Within r²SCAN+rVV10, an inhibitor layer of butanal (bound by butanal → C4H8O*) on amorphous Al2O3 with 7.2 OH per nm² (1.11 nm² cell, 0.9 molecules per nm²) (remark: one patch of a glass that a learned potential made; the slab has a lower form; this layer may not form) is found to have a top of the occupied states of the slab on the absolute (vacuum) energy scale of -6.06 eV and a lowest unoccupied level of the slab relative to vacuum of -1.91 eV.

The etch step (*N)2(*NH)SiF + HF(g) + HF(g) → (*N)2SiF2···*NH2 + HF(g) (HF adding across the Si-N back bond (to *NH), with a second HF as the proton's relay) on β-Si3N4(0001) with a mixed termination of 6.0 NH and 6.0 F per nm² (computational cell spanning 1.50 nm² in the surface plane) was studied in r²SCAN+rVV10 (remark: one edge is a state of the slab's back), where its E_HOMO − E_vac of the slab before reaction equals -6.26 eV, its lowest unoccupied level of the slab relative to the vacuum level before reaction equals -1.67 eV and its slab HOMO energy vs. vacuum after reaction, with any gas-phase product removed equals -6.47 eV.

The etch step (*O)2SiF2 + HCOOH(g) → (*O)SiF2(OCHO) + *OH (HCOOH breaking the Si-O back bond; once the site has reacted with 1 HF) on α-cristobalite SiO2(101) with 4.9 single silanols per nm² (1.63 nm² cell) was studied in r²SCAN+rVV10, where its E_HOMO − E_vac of the slab before reaction equals -8.20 eV, its lowest unoccupied level of the slab relative to the vacuum level before reaction equals -1.59 eV and its dipole change Δμ per cell along the outward surface normal (adsorbed-product state minus starting surface) equals 0.35 e Å.

Within r²SCAN+rVV10, the etch step (*Si)2(*SiCl)SiCl + CF2(g) → (*Si)(*SiCl)SiCl-CF2-*Si (CF2 inserting into the Si-Si back bond) on Si(100)-(2×1), with one Cl on each dimer atom (1.18 nm² cell) (remark: its k-points omit Γ, so the gap may be too wide) is found to have an E_HOMO − E_vac of the slab before reaction of -6.21 eV and a lowest unoccupied level of the slab relative to the vacuum level before reaction of -4.71 eV.

initially clean monoclinic ZrO2(-111) with 1.5 × 10¹⁴ O atoms per cm² replaced, each by 2 Br atoms (simulation cell with a 1.33 nm² cross-section parallel to the surface) was studied in HSE06//r²SCAN+rVV10, where its energy of the slab's highest occupied electronic state, with the vacuum level at zero equals -7.52 eV and its LUMO energy of the slab with respect to the vacuum level equals -3.14 eV.

Within r²SCAN+rVV10, fluorinated anatase TiO2(101) carrying 10.3 F/nm² (simulation cell with a 1.16 nm² cross-section parallel to the surface) is found to have an energy of the slab's highest occupied electronic state, with the vacuum level at zero of -9.61 eV and a LUMO energy of the slab with respect to the vacuum level of -6.63 eV.

The etch step (*Ge)2(*GeCl)GeCl + Br2(g) → (*Ge)2GeBrCl + *GeBrCl (Br2 breaking the Ge-Ge dimer bond) on Ge(100)-(2×1), with one Cl on each dimer atom (1.28 nm² cell) was studied in r²SCAN+rVV10 (remark: its k-points omit Γ, so the gap may be too wide), where its E_HOMO − E_vac of the slab before reaction equals -6.41 eV and its lowest unoccupied level of the slab relative to the vacuum level before reaction equals -5.10 eV.

amorphous HfO2 after F-for-OH substitution at 1.7 nm⁻², from an initial OH coverage of 6.7 nm⁻² (simulation cell with a 1.20 nm² cross-section parallel to the surface) was studied in r²SCAN+rVV10 (remark: one patch of a glass that a learned potential made), where its energy of the slab's highest occupied electronic state, with the vacuum level at zero equals -6.14 eV and its LUMO energy of the slab with respect to the vacuum level equals -1.85 eV.

Within r²SCAN+rVV10, the etch step (*C)2SiF2 + HF(g) + H2O(g) → (*C)SiF3 + *CH + H2O(g) (HF breaking the Si-C back bond, with H2O as the proton's relay; once the site has reacted with 1 HF) on SiC (4H polytype, (0001) surface, each top Si singly H-terminated) (computational cell spanning 0.98 nm² in the surface plane) (remark: on the hexagonally stacked one of this polytype's two terraces) is found to have an E_HOMO − E_vac of the slab before reaction of -6.38 eV and a lowest unoccupied level of the slab relative to the vacuum level before reaction of -3.60 eV.

Within r²SCAN+rVV10, fluorinated rutile SnO2(110), with 9.3 F per nm² (1.29 nm² cell) (remark: sensitive to the slab's thickness) is found to have an energy of the slab's highest occupied electronic state, with the vacuum level at zero of -9.93 eV and a LUMO energy of the slab with respect to the vacuum level of -7.76 eV.

The etch step (*GeH)(*Si)2SiF + HF(g) + H2O(g) → (*Si)2SiF2 + *GeH2 + H2O(g) (HF breaking the Si-Ge dimer bond, with H2O as the proton's relay) on Si0.5Ge0.5(100)-(2×1), with one H on each dimer atom (at the Si that starts bonded to F at 1.62, Si at 2.35, Si at 2.36 and Ge at 2.46 Å, whose 2.46 Å bond breaks, 1.22 nm² cell) was studied in r²SCAN+rVV10 (remark: its k-points omit Γ, so the gap may be too wide; one random arrangement of the alloy), where its E_HOMO − E_vac of the slab before reaction equals -5.23 eV, its lowest unoccupied level of the slab relative to the vacuum level before reaction equals -3.62 eV, its slab HOMO energy vs. vacuum after reaction, with any gas-phase product removed equals -5.23 eV and its lowest unoccupied eigenvalue of the reacted slab, referenced to the vacuum level, with no gas-phase products present equals -3.52 eV.

Within r²SCAN+rVV10, the etch step *MgF + HF(g) → *MgF-F + H (on 1 O) (HF splitting its H-F bond; once the site has reacted with 1 HF) on clean MgO(100) surface (computational cell spanning 1.41 nm² in the surface plane) is found to have an E_HOMO − E_vac of the slab before reaction of -5.99 eV and a lowest unoccupied level of the slab relative to the vacuum level before reaction of -1.85 eV.